Relaxed structures from a DFT study of a neutral In atom on Ga's site in clean GaAs(001)-c(4×4)β, strained by −3.0% in its plane

They can include metastable forms and reference structures, such as a clean host or a free molecule. Learned potentials proposed many of the starting structures, and made any amorphous part.

A slab (As62Ga47H12In), relaxed in r2SCAN+rVV10 with the first 28 atoms held:
122
Lattice="10.9565 0 0 0 10.9565 0 0 0 32.5" pbc="T T F"
H 3.302 0.563 6
H 8.78 0.563 6
H 4.915 2.176 6
H 10.394 2.176 6
H 0.563 3.302 6
H 6.041 3.302 6
H 3.302 6.041 6
H 8.78 6.041 6
H 4.915 7.654 6
H 10.394 7.654 6
H 0.563 8.78 6
H 6.041 8.78 6
As 4.109 1.37 7.02
As 9.587 1.37 7.02
As 1.37 4.109 7.02
As 6.848 4.109 7.02
As 4.109 6.848 7.02
As 9.587 6.848 7.02
As 1.37 9.587 7.02
As 6.848 9.587 7.02
Ga 0 0 8.461
Ga 5.478 0 8.461
Ga 2.739 2.739 8.461
Ga 8.217 2.739 8.461
Ga 0 5.478 8.461
Ga 5.478 5.478 8.461
Ga 2.739 8.217 8.461
Ga 8.217 8.217 8.461
As 1.389 1.328 9.905
As 6.862 1.329 9.916
As 4.068 4.123 9.918
As 9.543 4.125 9.904
As 1.382 6.81 9.914
As 6.865 6.804 9.903
As 4.066 9.607 9.904
As 9.549 9.6 9.916
Ga 5.439 2.698 11.332
Ga 10.917 2.699 11.3
Ga 5.438 8.177 11.297
Ga 10.918 8.177 11.336
Ga 2.659 5.404 11.407
Ga 8.141 5.402 11.397
Ga 2.663 10.88 11.399
Ga 8.142 10.88 11.407
As 4.061 1.319 12.795
As 9.566 1.327 12.775
As 1.272 4.037 12.821
As 6.782 4.042 12.837
As 4.065 6.829 12.772
As 9.537 6.797 12.794
As 1.305 9.52 12.842
As 6.774 9.49 12.818
Ga 2.659 2.669 14.239
Ga 8.211 2.689 14.242
Ga 5.42 5.469 14.235
Ga 5.407 10.87 14.243
Ga 10.878 5.425 14.275
Ga 8.167 8.145 14.268
Ga 2.706 8.164 14.274
Ga 10.901 10.918 14.27
As 6.878 1.232 15.61
As 3.973 4.138 15.614
As 1.321 1.312 15.739
As 1.307 6.802 15.7
As 6.796 6.787 15.737
As 9.54 9.523 15.703
As 9.525 4.059 15.756
As 4.053 9.537 15.756
In 5.423 2.679 17.135
Ga 10.912 8.169 17.148
Ga 10.909 2.682 17.202
Ga 2.652 5.434 17.153
Ga 8.167 5.448 17.219
Ga 5.435 8.156 17.202
Ga 2.656 10.884 17.219
Ga 8.184 10.887 17.153
As 9.532 1.286 18.633
As 1.345 4.051 18.64
As 4.028 6.769 18.622
As 9.573 6.825 18.631
As 1.27 9.517 18.649
As 6.809 9.564 18.629
As 3.981 1.279 18.72
As 6.845 4.092 18.723
Ga 8.19 2.656 20.106
Ga 5.341 5.37 20.099
Ga 10.926 5.426 20.075
Ga 2.663 8.148 20.073
Ga 8.24 8.246 20.068
Ga 5.424 10.9 20.102
Ga 10.889 10.897 20.139
Ga 2.66 2.689 20.169
As 6.793 6.815 21.345
As 9.631 3.977 21.502
As 3.974 9.586 21.494
As 1.291 1.312 21.583
As 6.794 1.311 21.577
As 1.316 6.788 21.576
As 4.023 4.031 21.684
As 9.552 9.56 21.68
Ga 8.166 5.42 22.693
Ga 5.42 8.169 22.724
Ga 8.264 0.139 23.114
Ga 5.319 2.491 23.103
Ga 10.925 2.662 23.105
Ga 2.487 5.317 23.115
Ga 0.136 8.264 23.1
Ga 2.658 10.916 23.069
As 6.852 4.153 24.262
As 9.432 6.732 24.263
As 4.149 6.851 24.279
As 6.727 9.443 24.284
As 3.911 1.3 24.68
As 9.658 1.329 24.706
As 1.306 3.922 24.711
As 1.325 9.664 24.686
As 5.886 5.88 25.747
As 7.704 7.701 25.747
As 8.528 3.225 25.807
As 10.363 5.056 25.809
As 3.209 8.536 25.809
As 5.038 10.376 25.813

A slab (As62Ga47H12In), relaxed in r2SCAN+rVV10 with the first 28 atoms held:
122
Lattice="10.9565 0 0 0 10.9565 0 0 0 32.5" pbc="T T F"
H 3.302 0.563 6
H 8.78 0.563 6
H 4.915 2.176 6
H 10.394 2.176 6
H 0.563 3.302 6
H 6.041 3.302 6
H 3.302 6.041 6
H 8.78 6.041 6
H 4.915 7.654 6
H 10.394 7.654 6
H 0.563 8.78 6
H 6.041 8.78 6
As 4.109 1.37 7.02
As 9.587 1.37 7.02
As 1.37 4.109 7.02
As 6.848 4.109 7.02
As 4.109 6.848 7.02
As 9.587 6.848 7.02
As 1.37 9.587 7.02
As 6.848 9.587 7.02
Ga 0 0 8.461
Ga 5.478 0 8.461
Ga 2.739 2.739 8.461
Ga 8.217 2.739 8.461
Ga 0 5.478 8.461
Ga 5.478 5.478 8.461
Ga 2.739 8.217 8.461
Ga 8.217 8.217 8.461
As 1.382 1.331 9.912
As 6.857 1.333 9.909
As 4.072 4.117 9.911
As 9.547 4.123 9.91
As 1.381 6.813 9.909
As 6.863 6.807 9.909
As 4.07 9.6 9.911
As 9.553 9.598 9.911
Ga 5.438 2.697 11.333
Ga 10.914 2.701 11.324
Ga 5.44 8.175 11.32
Ga 10.918 8.177 11.333
Ga 2.661 5.402 11.385
Ga 8.141 5.402 11.398
Ga 2.662 10.88 11.398
Ga 8.14 10.881 11.385
As 4.062 1.319 12.795
As 9.525 1.332 12.778
As 6.78 4.04 12.838
As 1.291 4.054 12.823
As 4.07 6.788 12.774
As 9.539 6.799 12.794
As 1.304 9.518 12.84
As 6.791 9.509 12.82
Ga 2.688 2.696 14.241
Ga 2.705 8.133 14.246
Ga 5.434 10.899 14.246
Ga 10.871 10.915 14.241
Ga 8.176 2.686 14.274
Ga 5.418 5.434 14.266
Ga 10.881 5.428 14.274
Ga 8.17 8.149 14.267
As 6.794 1.31 15.705
As 1.245 1.384 15.653
As 4.05 4.056 15.707
As 9.514 4.07 15.75
As 1.318 6.791 15.705
As 6.809 6.776 15.73
As 4.125 9.46 15.671
As 9.529 9.535 15.707
Ga 5.442 2.7 17.15
Ga 10.888 2.701 17.197
Ga 2.672 5.414 17.155
Ga 8.148 5.428 17.214
Ga 5.456 8.134 17.198
Ga 10.889 8.148 17.15
In 2.674 10.901 17.226
Ga 8.163 10.905 17.155
As 9.534 1.283 18.631
As 1.344 4.049 18.639
As 6.782 4.034 18.638
As 4.024 6.773 18.621
As 9.549 6.801 18.631
As 6.81 9.559 18.628
As 4.135 1.429 18.726
As 1.196 9.447 18.735
Ga 8.162 2.656 20.074
Ga 5.338 5.347 20.069
Ga 10.924 5.423 20.074
Ga 2.661 8.122 20.102
Ga 8.239 8.241 20.069
Ga 5.457 10.925 20.102
Ga 2.688 2.719 20.168
Ga 10.86 10.898 20.169
As 6.788 6.794 21.326
As 9.609 3.974 21.478
As 3.977 9.605 21.47
As 1.31 1.316 21.561
As 6.816 1.313 21.596
As 1.314 6.766 21.597
As 4.028 4.05 21.702
As 9.532 9.555 21.703
Ga 8.163 5.417 22.69
Ga 5.417 8.168 22.697
Ga 8.266 0.137 23.14
Ga 5.322 2.492 23.101
Ga 10.922 2.661 23.077
Ga 2.489 5.315 23.14
Ga 0.134 8.261 23.102
Ga 2.662 10.918 23.061
As 6.854 4.151 24.263
As 9.43 6.728 24.261
As 4.148 6.862 24.272
As 6.72 9.436 24.274
As 3.912 1.299 24.675
As 9.677 1.332 24.706
As 1.293 3.906 24.707
As 1.327 9.668 24.677
As 5.882 5.884 25.741
As 7.701 7.7 25.742
As 8.533 3.221 25.806
As 10.363 5.053 25.807
As 3.208 8.542 25.807
As 5.038 10.374 25.807

A slab (As62Ga47H12In), relaxed in r2SCAN+rVV10 with the first 28 atoms held:
122
Lattice="10.9565 0 0 0 10.9565 0 0 0 32.5" pbc="T T F"
H 3.302 0.563 6
H 8.78 0.563 6
H 4.915 2.176 6
H 10.394 2.176 6
H 0.563 3.302 6
H 6.041 3.302 6
H 3.302 6.041 6
H 8.78 6.041 6
H 4.915 7.654 6
H 10.394 7.654 6
H 0.563 8.78 6
H 6.041 8.78 6
As 4.109 1.37 7.02
As 9.587 1.37 7.02
As 1.37 4.109 7.02
As 6.848 4.109 7.02
As 4.109 6.848 7.02
As 9.587 6.848 7.02
As 1.37 9.587 7.02
As 6.848 9.587 7.02
Ga 0 0 8.461
Ga 5.478 0 8.461
Ga 2.739 2.739 8.461
Ga 8.217 2.739 8.461
Ga 0 5.478 8.461
Ga 5.478 5.478 8.461
Ga 2.739 8.217 8.461
Ga 8.217 8.217 8.461
As 1.383 1.331 9.915
As 6.868 1.315 9.907
As 4.069 4.121 9.919
As 9.563 4.117 9.902
As 1.368 6.814 9.907
As 6.862 6.809 9.911
As 4.061 9.619 9.901
As 9.548 9.599 9.92
Ga 5.436 2.672 11.313
Ga 10.92 2.697 11.334
Ga 5.44 8.205 11.299
Ga 10.914 8.179 11.343
Ga 2.636 5.4 11.388
Ga 8.164 5.403 11.379
Ga 2.659 10.884 11.408
Ga 8.144 10.877 11.417
As 3.992 6.886 12.713
As 4.061 1.32 12.807
As 9.557 1.317 12.805
As 6.853 3.967 12.767
As 9.536 6.797 12.805
As 6.772 9.509 12.848
As 1.295 4.035 12.852
As 1.29 9.531 12.85
Ga 2.668 2.649 14.283
Ga 8.199 2.666 14.282
In 5.419 5.446 14.283
Ga 10.881 5.425 14.283
Ga 2.687 8.18 14.28
Ga 8.188 8.169 14.281
Ga 5.408 10.898 14.282
Ga 10.898 10.917 14.285
As 6.796 1.311 15.711
As 1.321 6.787 15.711
As 9.539 9.545 15.723
As 1.308 1.3 15.754
As 3.976 3.981 15.804
As 9.525 4.06 15.763
As 6.877 6.868 15.838
As 4.054 9.532 15.763
Ga 5.422 2.648 17.185
Ga 10.906 2.684 17.214
Ga 2.643 5.414 17.196
Ga 5.436 8.186 17.246
Ga 10.917 8.167 17.157
Ga 2.678 10.899 17.223
Ga 8.161 10.909 17.168
Ga 8.18 5.428 17.256
As 9.531 1.286 18.644
As 6.771 4.019 18.642
As 4.023 6.773 18.635
As 4.055 1.325 18.666
As 1.323 4.05 18.674
As 9.587 6.816 18.657
As 1.284 9.527 18.651
As 6.814 9.582 18.666
Ga 2.689 2.684 20.147
Ga 8.158 2.658 20.084
Ga 5.34 5.342 20.074
Ga 10.925 5.428 20.113
Ga 2.662 8.154 20.084
Ga 8.247 8.242 20.078
Ga 5.426 10.927 20.113
Ga 10.893 10.896 20.142
As 6.793 6.791 21.326
As 9.6 3.974 21.493
As 3.974 9.599 21.493
As 1.312 1.31 21.567
As 6.796 1.321 21.594
As 1.323 6.794 21.594
As 4.028 4.027 21.683
As 9.559 9.558 21.686
Ga 8.157 5.417 22.703
Ga 5.422 8.158 22.701
Ga 8.269 0.137 23.114
Ga 5.318 2.496 23.115
Ga 10.922 2.658 23.077
Ga 2.497 5.316 23.117
Ga 0.138 8.268 23.114
Ga 2.658 10.919 23.078
As 6.851 4.153 24.277
As 9.433 6.73 24.264
As 4.156 6.85 24.273
As 6.731 9.433 24.266
As 3.913 1.299 24.69
As 9.671 1.326 24.697
As 1.299 3.912 24.691
As 1.328 9.667 24.698
As 7.707 7.705 25.745
As 8.54 3.218 25.807
As 10.371 5.051 25.804
As 5.888 5.888 25.755
As 3.218 8.534 25.806
As 5.049 10.369 25.802

A slab (As62Ga47H12In), relaxed in r2SCAN+rVV10 with the first 28 atoms held:
122
Lattice="10.9565 0 0 0 10.9565 0 0 0 32.5" pbc="T T F"
H 3.302 0.563 6
H 8.78 0.563 6
H 4.915 2.176 6
H 10.394 2.176 6
H 0.563 3.302 6
H 6.041 3.302 6
H 3.302 6.041 6
H 8.78 6.041 6
H 4.915 7.654 6
H 10.394 7.654 6
H 0.563 8.78 6
H 6.041 8.78 6
As 4.109 1.37 7.02
As 9.587 1.37 7.02
As 1.37 4.109 7.02
As 6.848 4.109 7.02
As 4.109 6.848 7.02
As 9.587 6.848 7.02
As 1.37 9.587 7.02
As 6.848 9.587 7.02
Ga 0 0 8.461
Ga 5.478 0 8.461
Ga 2.739 2.739 8.461
Ga 8.217 2.739 8.461
Ga 0 5.478 8.461
Ga 5.478 5.478 8.461
Ga 2.739 8.217 8.461
Ga 8.217 8.217 8.461
As 1.401 1.323 9.902
As 6.86 1.33 9.917
As 4.054 4.129 9.909
As 9.549 4.122 9.912
As 1.382 6.808 9.918
As 6.857 6.823 9.901
As 4.07 9.601 9.914
As 9.553 9.585 9.909
Ga 5.413 2.695 11.313
Ga 10.944 2.701 11.302
Ga 5.436 8.181 11.331
Ga 10.919 8.173 11.343
Ga 2.657 5.405 11.416
Ga 8.141 5.425 11.379
Ga 2.666 10.877 11.408
Ga 8.138 10.857 11.388
As 9.622 1.255 12.717
As 4.062 1.319 12.807
As 6.707 4.112 12.767
As 4.055 6.82 12.801
As 9.537 6.796 12.805
As 6.772 9.514 12.848
As 1.289 4.035 12.852
As 1.316 9.505 12.85
Ga 2.687 2.67 14.278
In 8.19 2.688 14.291
Ga 10.901 5.446 14.289
Ga 5.399 5.458 14.275
Ga 8.166 8.149 14.276
Ga 2.707 8.161 14.288
Ga 5.386 10.879 14.287
Ga 10.918 10.898 14.276
As 1.317 1.314 15.746
As 4.051 4.058 15.714
As 1.33 6.801 15.72
As 6.798 6.788 15.744
As 9.525 9.538 15.713
As 6.719 1.236 15.801
As 4.041 9.523 15.771
As 9.607 4.14 15.86
Ga 5.391 2.68 17.185
Ga 10.94 2.682 17.246
Ga 2.676 5.413 17.167
Ga 5.438 8.153 17.215
Ga 10.91 8.175 17.156
Ga 2.672 10.905 17.223
Ga 8.162 10.877 17.195
Ga 8.147 5.461 17.257
As 9.534 1.283 18.645
As 6.767 4.023 18.642
As 4.027 6.771 18.634
As 4.035 1.346 18.665
As 1.367 4.055 18.675
As 9.565 6.839 18.657
As 1.279 9.532 18.651
As 6.811 9.539 18.665
Ga 8.158 2.658 20.079
Ga 5.341 5.343 20.079
Ga 10.926 5.432 20.083
Ga 2.661 8.155 20.077
Ga 8.245 8.242 20.109
Ga 5.424 10.925 20.082
Ga 10.893 10.897 20.148
Ga 2.693 2.688 20.175
As 6.791 6.784 21.341
As 9.608 3.977 21.477
As 3.974 9.606 21.48
As 1.308 1.311 21.578
As 6.793 1.314 21.578
As 1.317 6.794 21.581
As 4.036 4.031 21.698
As 9.56 9.565 21.699
Ga 8.165 5.41 22.704
Ga 5.417 8.166 22.698
Ga 8.263 0.144 23.116
Ga 5.326 2.489 23.114
Ga 10.917 2.665 23.077
Ga 2.491 5.321 23.113
Ga 0.142 8.265 23.114
Ga 2.661 10.917 23.077
As 6.859 4.146 24.277
As 9.436 6.728 24.264
As 4.151 6.857 24.269
As 6.728 9.436 24.265
As 3.917 1.297 24.689
As 9.666 1.334 24.697
As 1.297 3.917 24.69
As 1.332 9.665 24.696
As 5.885 5.886 25.743
As 7.705 7.704 25.739
As 8.541 3.222 25.817
As 10.372 5.055 25.809
As 3.219 8.535 25.811
As 5.05 10.368 25.806

A slab (As62Ga47H12In), relaxed in r2SCAN+rVV10 with the first 28 atoms held:
122
Lattice="10.9565 0 0 0 10.9565 0 0 0 32.5" pbc="T T F"
H 3.302 0.563 6
H 8.78 0.563 6
H 4.915 2.176 6
H 10.394 2.176 6
H 0.563 3.302 6
H 6.041 3.302 6
H 3.302 6.041 6
H 8.78 6.041 6
H 4.915 7.654 6
H 10.394 7.654 6
H 0.563 8.78 6
H 6.041 8.78 6
As 4.109 1.37 7.02
As 9.587 1.37 7.02
As 1.37 4.109 7.02
As 6.848 4.109 7.02
As 4.109 6.848 7.02
As 9.587 6.848 7.02
As 1.37 9.587 7.02
As 6.848 9.587 7.02
Ga 0 0 8.461
Ga 5.478 0 8.461
Ga 2.739 2.739 8.461
Ga 8.217 2.739 8.461
Ga 0 5.478 8.461
Ga 5.478 5.478 8.461
Ga 2.739 8.217 8.461
Ga 8.217 8.217 8.461
As 1.382 1.33 9.913
As 6.879 1.323 9.906
As 4.07 4.122 9.918
As 9.533 4.129 9.902
As 1.378 6.823 9.907
As 6.86 6.809 9.913
As 4.074 9.586 9.902
As 9.549 9.6 9.92
Ga 5.466 2.7 11.311
Ga 10.891 2.698 11.305
Ga 5.44 8.173 11.331
Ga 10.916 8.181 11.342
Ga 2.662 5.425 11.39
Ga 8.137 5.405 11.405
Ga 2.661 10.856 11.379
Ga 8.145 10.878 11.417
As 4.14 1.244 12.718
As 9.546 1.33 12.807
As 6.779 4.042 12.848
As 1.219 4.107 12.771
As 4.067 6.806 12.804
As 9.526 6.811 12.801
As 6.785 9.498 12.846
As 1.304 9.522 12.853
In 2.692 2.664 14.287
Ga 8.179 2.687 14.282
Ga 10.86 5.445 14.282
Ga 5.44 5.459 14.281
Ga 8.168 8.148 14.281
Ga 2.705 8.161 14.283
Ga 5.427 10.879 14.28
Ga 10.877 10.897 14.285
As 6.794 1.313 15.711
As 1.319 6.788 15.711
As 9.516 9.524 15.723
As 1.239 1.234 15.84
As 4.129 4.138 15.807
As 9.526 4.058 15.763
As 6.808 6.801 15.752
As 4.049 9.536 15.762
Ga 5.451 2.678 17.186
Ga 10.877 2.683 17.245
Ga 2.67 5.445 17.196
Ga 8.151 5.427 17.225
Ga 5.432 8.158 17.214
Ga 10.913 8.166 17.157
Ga 8.158 10.908 17.167
Ga 2.675 10.872 17.255
As 4.055 1.346 18.644
As 9.564 6.812 18.634
As 6.808 9.562 18.641
As 9.509 1.282 18.667
As 6.789 4.022 18.665
As 1.341 4.053 18.652
As 4.024 6.794 18.657
As 1.278 9.506 18.675
Ga 2.69 2.687 20.144
Ga 8.157 2.657 20.113
Ga 5.341 5.345 20.078
Ga 10.923 5.428 20.084
Ga 2.66 8.155 20.113
Ga 8.243 8.241 20.071
Ga 5.424 10.927 20.083
Ga 10.89 10.894 20.147
As 6.793 6.794 21.329
As 9.615 3.979 21.493
As 3.978 9.616 21.493
As 1.313 1.313 21.565
As 6.784 1.31 21.593
As 1.31 6.783 21.594
As 4.026 4.027 21.684
As 9.553 9.554 21.685
Ga 8.164 5.421 22.7
Ga 5.422 8.168 22.698
Ga 8.263 0.133 23.113
Ga 5.311 2.491 23.115
Ga 10.928 2.661 23.079
Ga 2.49 5.311 23.117
Ga 0.133 8.264 23.112
Ga 2.659 10.927 23.08
As 6.852 4.15 24.265
As 9.431 6.729 24.27
As 4.151 6.854 24.262
As 6.728 9.433 24.272
As 3.909 1.303 24.699
As 9.668 1.326 24.69
As 1.302 3.91 24.701
As 1.325 9.667 24.691
As 5.88 5.882 25.742
As 7.699 7.699 25.748
As 8.534 3.215 25.802
As 10.367 5.047 25.807
As 3.213 8.532 25.802
As 5.043 10.367 25.806
